First-principles data

a free-standing HfO2 slab (parent phase: polar orthorhombic Pca21, orientation: (100), cation layers: 6) (c as the polar axis, uptake of 2 HCl per surface in a 25 Å² cell) was studied in r2SCAN+rVV10 (remark: not checked against measurements), where its (d_1,2 − d_bulk)/d_bulk for cation planes numbered from the surface (mean over both sides of the slab) equals 0.9 %, its (d_2,3 − d_bulk)/d_bulk for cation planes numbered from the surface (mean over both sides of the slab) equals 0.3 % and its (d_3,4 − d_bulk)/d_bulk for cation planes numbered from the surface (mean over both sides of the slab) equals 0.2 %. Within r2SCAN+rVV10, a freestanding (101)-oriented tetragonal ZrO2 (P42/nmc) thin film with a thickness of 5 cation layers (indexed with a = 3.6 Å, b = 3.6 Å, c = 5.2 Å, clean slab biaxially strained by -1.5%) (remark: this method missed its lab check) is found to have a (d_1,2 − d_bulk)/d_bulk for cation planes numbered from the surface (mean over both sides of the slab) of -2.6 % and a (d_2,3 − d_bulk)/d_bulk for cation planes numbered from the surface (mean over both sides of the slab) of -0.9 %.